First-principles data

Q: What does r2SCAN meta-GGA give for CsCl-type CsBr (Pm-3m) (-1.6% biaxial strain in the (110) plane)?
A: The strain energy is 2.384 meV per atom and the mean biaxial stress (tension positive) is -0.559 GPa.

Q: What does GGA-PBEsol give for CrAu2Ni (I-4m2) (-2.4% uniaxial strain along [110])?
A: The near-Fermi-level density of states (DOS, window half-width ≈ 0.4 eV) is 0.877 states/eV per atom, the maximum site-projected spin moment is 3.131 μ_B, the strain energy is 6.312 meV per atom and the uniaxial stress (+ tensile, − compressive) is -6.052 GPa.

Q: What does PET-OMat-S (machine-learned potential) give for RuRhP (F-43m)?
A: The formation energy from the elements is -0.54 eV/atom.

Q: What does r2SCAN meta-GGA give for UBi2O6 (P-3m1) (remark: without LO-TO splitting)?
A: The highest-frequency Γ mode without LO–TO splitting is 635 cm^-1.

Q: What does GGA-PBEsol give for Ti4Ir2Co4NiPtAl4 (I-42m) (+1% uniaxial strain along [001])?
A: The magnetic moment per atom is 0.18 Bohr magnetons per atom.

Task: estimate the vdW-DF-C09 result for Pd7In (I4/mmm) (at 5 GPa).
Answer: near-Fermi-level density of states (DOS, window half-width ≈ 0.2 eV) 1.230 states/eV per atom

Q: What does HSE06 hybrid DFT give for CdZn2S3 (P3m1)?
A: The calculated bandgap energy is 2.45 eV.

Q: What does SevenNet-l3i5+D3(BJ) (machine-learned potential) give for BiTeF (P3m1)?
A: The isotropic shear modulus μ (Hill approximation) is 14.03 GPa, the Hill-averaged Young's modulus is 37.44 GPa, the elastic stiffness constant C11 is 91.30 GPa, the elastic stiffness constant C12 is 48.65 GPa, the elastic stiffness constant C13 is 32.36 GPa and the elastic stiffness constant C33 is 27.54 GPa.